Relaxed structures from a DFT study of these cases:
- tetrakis(dimethylamido)hafnium adsorbed on a full inhibitor layer of aniline (bound by aniline → C6H6N* + H*; 1.4 per nm²) on dried amorphous SiO2, with strained, exposed Si and 1.4 free OH per nm²
- the reaction O-H* + Hf(NMe2)4 → O-Hf(NMe2)3* + HNMe2 (Hf(NMe2)4 = tetrakis(dimethylamido)hafnium) at a full inhibitor layer of aniline (bound by aniline → C6H6N* + H*; 1.4 per nm²) on dried amorphous SiO2, with strained, exposed Si and 1.4 free OH per nm²
- the reaction [C6H5N]H* + Hf(NMe2)4 → [C6H5N]Hf(NMe2)3* + HNMe2 (Hf(NMe2)4 = tetrakis(dimethylamido)hafnium) at a full inhibitor layer of aniline (bound by aniline → C6H6N* + H*; 1.4 per nm²) on dried amorphous SiO2, with strained, exposed Si and 1.4 free OH per nm²
- tetrakis(dimethylamido)hafnium adsorbed on a full inhibitor layer of aniline (bound by aniline → C6H6N* + H*; 1.4 per nm²), less one molecule per cell, on dried amorphous SiO2, with strained, exposed Si and 1.4 free OH per nm²
- the reaction O-H* + Hf(NMe2)4 → O-Hf(NMe2)3* + HNMe2 (Hf(NMe2)4 = tetrakis(dimethylamido)hafnium) at a full inhibitor layer of aniline (bound by aniline → C6H6N* + H*; 1.4 per nm²), less one molecule per cell, on dried amorphous SiO2, with strained, exposed Si and 1.4 free OH per nm²
- the reaction [C6H5N]H* + Hf(NMe2)4 → [C6H5N]Hf(NMe2)3* + HNMe2 (Hf(NMe2)4 = tetrakis(dimethylamido)hafnium) at a full inhibitor layer of aniline (bound by aniline → C6H6N* + H*; 1.4 per nm²), less one molecule per cell, on dried amorphous SiO2, with strained, exposed Si and 1.4 free OH per nm²

They can include metastable forms and reference structures, such as a clean host or a free molecule. Learned potentials proposed many of the starting structures, and made any amorphous part.

A slab (C14H39HfN5O58Si29), relaxed in r2SCAN+rVV10 with the first 34 atoms held:
146
Lattice="12.0481 0 0 -0.1842 12.0409 0 0 0 30" pbc="T T F"
H 6.495 8.504 6
H 1.397 2.37 6.221
H 5.891 4.253 6.189
H 11.44 11.547 6.236
O 0.269 11.591 6.618
O 0.771 2.226 6.933
O 8.161 3.645 7.092
H 10.633 4.226 7.212
Si 6.606 3.958 7.436
Si 6.571 8.685 7.449
Si 0.771 0.764 7.654
O 7.192 10.182 7.744
H 2.94 4.14 7.884
Si 9.444 3.98 8.027
O 5.941 2.668 8.148
O 7.549 7.546 8.092
O 5.076 8.57 8.086
O 2.237 0.405 8.21
O 6.488 5.182 8.481
O 9.145 0.083 8.704
O 11.695 0.874 8.784
O 9.067 5.368 8.81
O 3.884 10.753 8.875
O 9.703 2.679 8.951
Si 7.654 6.183 8.968
Si 7.948 10.878 9.001
Si 3.326 0.06 9.346
Si 10.2 1.178 9.301
Si 4.285 9.267 9.312
O 8.806 9.659 9.647
O 2.968 8.441 9.835
O 6.863 11.426 10.101
O 5.329 9.28 10.562
O 2.308 11.819 10.685
Si 2.958 4.262 9.351
O 3.01 5.862 9.454
O 4.482 1.145 9.648
Si 5.347 2.506 9.654
O 4.333 3.703 10.004
O 1.737 3.578 10.207
O 7.383 6.363 10.572
Si 2.871 7.008 10.554
O 6.538 2.597 10.765
O 10.337 1.033 10.886
O 1.424 6.755 11.246
Si 9.231 9.509 11.219
O 4.168 7.011 11.545
O 9.086 7.964 11.588
O 9.071 3.168 11.68
O 10.668 10.086 11.654
Si 7.084 11.513 11.682
Si 1.326 3.25 11.759
O 11.76 3.06 11.877
Si 5.024 8.362 11.899
Si 10.384 2.222 11.985
Si 7.616 2.501 11.961
Si 7.775 7.095 11.972
O 8.135 10.364 12.046
O 7.94 0.895 12.133
Si 2.043 0.234 12.187
O 2.066 1.88 12.258
O 6.477 7.966 12.461
O 0.343 11.824 12.547
O 5.77 11.475 12.612
O 1.737 4.565 12.659
Si 1.222 6.129 12.73
O 4.102 9.208 12.902
Si 11.368 10.646 13.015
O 8.156 6.246 13.299
O 2.851 11.558 13.265
O 10.186 1.482 13.391
O 7.127 2.999 13.416
O 11.773 6.123 13.357
O 1.998 7.249 13.634
O 0.22 9.433 13.599
Si 3.551 10.266 13.984
H 6.15 5.491 14.067
O 10.227 11.202 14.083
Si 9.242 0.34 14.166
H 3.854 4.674 14.187
Si 6.055 11.661 14.233
Si 1.251 8.481 14.424
O 8.96 8.53 14.41
O 7.684 11.36 14.36
H 8.37 9.277 14.558
Si 8.548 6.985 14.741
O 6.033 1.117 14.8
Si 7.197 2.259 14.884
O 2.454 9.476 14.911
O 4.849 10.761 14.854
C 4.257 5.229 15.027
C 5.565 5.697 14.953
Si 11.529 6.322 14.979
O 8.612 1.492 15.197
O 9.952 6.304 15.235
O 0.289 7.667 15.467
H 11.87 4.21 15.598
H 6.305 4.043 15.84
O 0.16 5.087 15.798
O 6.946 3.333 16.046
C 6.15 6.419 16.019
N 7.475 6.839 16.042
H 2.454 5.095 16.201
C 3.472 5.455 16.151
H 6.366 9.094 16.175
H 6.812 10.723 16.741
H 11.481 9.396 16.995
H 8.218 4.72 17.054
C 5.32 6.662 17.134
C 6.468 9.724 17.058
C 4.02 6.187 17.199
H 9.783 9.865 17.166
H 5.462 9.867 17.484
H 10.543 4.66 17.571
C 10.619 9.383 17.672
H 5.698 7.273 17.95
H 9.692 3.144 17.964
N 8.494 4.897 18.018
H 0.23 7.348 17.979
N 10.275 8.017 18.042
N 7.391 9.15 17.999
H 3.424 6.401 18.08
Hf 8.358 7.342 18.079
C 9.782 4.21 18.206
H 6.489 4.696 18.644
H 10.882 9.98 18.559
H 7.413 3.183 18.657
C 11.417 7.368 18.659
H 8.022 11.026 18.738
C 7.462 4.256 18.858
H 11.195 6.335 18.93
C 7.603 10.075 19.101
H 10.093 4.297 19.249
H 11.731 7.892 19.575
H 6.661 10.315 19.618
H 8.295 9.659 19.836
H 7.7 4.425 19.906
H 5.915 7.84 19.993
N 7.869 7.073 20.061
H 9.785 6.366 20.579
C 6.593 7.335 20.685
H 6.1 6.411 21.029
C 8.814 6.576 21.034
H 8.47 5.647 21.522
H 6.704 7.984 21.568
H 8.987 7.306 21.84

A slab (C12H32HfN4O58Si29), relaxed in r2SCAN+rVV10 with the first 34 atoms held:
136
Lattice="12.0481 0 0 -0.1842 12.0409 0 0 0 30" pbc="T T F"
H 6.495 8.504 6
H 1.397 2.37 6.221
H 5.891 4.253 6.189
H 11.44 11.547 6.235
O 0.269 11.591 6.618
O 0.771 2.226 6.933
O 8.161 3.645 7.092
H 10.633 4.226 7.212
Si 6.606 3.958 7.436
Si 6.571 8.685 7.449
Si 0.771 0.764 7.654
O 7.192 10.182 7.744
H 2.94 4.14 7.884
Si 9.444 3.98 8.027
O 5.941 2.668 8.148
O 7.549 7.546 8.092
O 5.076 8.57 8.086
O 2.237 0.405 8.21
O 6.488 5.182 8.481
O 9.145 0.083 8.704
O 11.695 0.874 8.784
O 9.067 5.368 8.81
O 3.884 10.753 8.875
O 9.703 2.679 8.951
Si 7.654 6.183 8.968
Si 7.948 10.878 9.001
Si 3.326 0.06 9.346
Si 10.2 1.178 9.301
Si 4.285 9.267 9.312
O 8.806 9.659 9.647
O 2.968 8.441 9.835
O 6.863 11.426 10.101
O 5.329 9.28 10.562
O 2.308 11.819 10.685
Si 2.947 4.262 9.357
O 2.968 5.862 9.479
O 4.482 1.149 9.65
Si 5.347 2.512 9.66
O 4.332 3.712 9.999
O 1.736 3.565 10.216
O 7.376 6.363 10.563
Si 2.858 7.015 10.577
O 6.525 2.61 10.791
O 10.335 1.025 10.884
Si 9.249 9.518 11.211
O 1.427 6.779 11.309
O 4.175 7.012 11.544
O 9.104 7.968 11.557
O 10.685 10.093 11.649
O 9.07 3.158 11.688
Si 7.088 11.509 11.681
Si 1.324 3.245 11.772
O 11.761 3.04 11.885
Si 7.792 7.105 11.941
Si 5.034 8.359 11.899
Si 10.38 2.208 11.99
Si 7.615 2.494 11.982
O 8.152 10.366 12.045
O 7.932 0.888 12.127
Si 2.064 0.236 12.195
O 2.083 1.881 12.269
O 6.497 7.972 12.449
O 5.785 11.457 12.626
O 0.364 11.827 12.556
O 1.722 4.562 12.67
Si 1.223 6.127 12.789
O 4.115 9.197 12.912
Si 11.394 10.643 13.01
O 8.211 6.25 13.248
O 2.881 11.557 13.267
O 10.179 1.452 13.386
O 11.784 6.118 13.446
O 7.165 2.968 13.459
O 0.253 9.428 13.577
O 2.008 7.239 13.699
H 4.173 4.199 13.783
H 6.342 5.296 13.855
Si 3.574 10.262 13.993
O 10.258 11.18 14.093
Si 9.27 0.309 14.19
Si 6.081 11.643 14.245
H 8.337 9.32 14.331
Si 1.26 8.492 14.449
O 8.957 8.581 14.367
O 7.706 11.32 14.376
C 4.395 4.865 14.61
C 5.632 5.5 14.639
Si 8.52 7.041 14.675
O 6.071 1.09 14.833
Si 7.241 2.232 14.935
O 2.468 9.489 14.926
O 4.885 10.729 14.869
Si 11.488 6.374 15.054
O 8.649 1.441 15.233
O 9.897 6.395 15.269
O 0.265 7.73 15.501
H 2.494 4.578 15.589
C 3.46 5.066 15.614
C 5.992 6.364 15.69
N 7.251 6.976 15.808
H 6.44 4.028 15.944
O 0.062 5.179 15.964
O 7.028 3.278 16.125
H 11.569 4.393 16.063
H 10.599 9.718 16.485
C 3.782 5.935 16.65
C 5.015 6.57 16.686
H 8.947 10.239 16.823
H 4.676 9.285 17.177
C 9.839 9.786 17.273
H 3.065 6.124 17.442
H 5.204 7.232 17.529
Hf 7.615 7.852 17.737
H 5.133 10.918 17.651
H 8.743 5.288 17.812
N 9.528 8.479 17.824
H 11.533 7.812 17.865
C 5.112 9.872 17.985
H 10.204 10.472 18.052
N 6.44 9.403 18.328
C 10.658 7.899 18.52
H 7.519 4.306 18.612
C 8.189 5.164 18.751
H 10.41 6.905 18.894
H 4.438 9.821 18.853
H 7.129 11.295 19.005
N 7.454 6.373 19.083
H 10.954 8.517 19.381
C 7.032 10.256 19.351
H 8.919 4.907 19.533
H 8.031 9.903 19.628
H 5.925 5.421 20.181
C 6.664 6.229 20.283
H 6.418 10.266 20.263
H 6.127 7.155 20.497
H 7.292 5.989 21.153
